## YSr2SbO6 (#12)
PBEsol results
remark: without LO-TO splitting
highest Γ-point phonon frequency: 742 cm^-1